## AgAuF4 (space group I4/mcm, no. 140)
r²SCAN results
formation energy: -1.29 eV per atom

## Tl3HgBr5 (space group I4/mcm, no. 140)
r²SCAN+rVV10 results
bulk modulus: 22 GPa

## Li8SnO6 (space group R-3, no. 148)
PBE results
formation energy: -1.87 eV per atom

## Tl2SnS3 (space group Cmcm)
PBE results
formation energy: -0.40 eV per atom

## Pt4Cu3Al (space group Im-3m, no. 229)
r²SCAN results
net magnetic moment: 0.00 μB per atom

## SrEuS2 (space group P4/mmm)
r²SCAN+rVV10 results
density: 4.82 g/cm³
energy above competing phases: 18 meV/atom
cohesive energy: 5.10 eV/atom
states at Fermi level: 0.18 per eV per atom

## KBr3 (space group Pnma, no. 62)
PBE results
formation energy: -0.92 eV per atom

## BeCO3 (space group Cc, no. 9)
HSE06 results
calculated least direct gap: 7.98 eV
density: 2.12 g/cm³
energy above competing phases: 77 meV/atom